Simulation summary

crystal  symmetry  system  functional  ρ₀λ product along a (constant mean free path approximation) [×10⁻¹⁶ Ω m²]  ρ₀λ product along c (constant mean free path approximation) [×10⁻¹⁶ Ω m²]  product of bulk resistivity and electron mean free path ρ$_{0λ}$ (constant λ, conductivity averaged over directions) [×10⁻¹⁶ Ω m²]
tetragonal NiSn$_{3}$Sr  I4mm  r2SCAN-relaxed structure  DFT (PBEsol)  17.5  23.1  19.0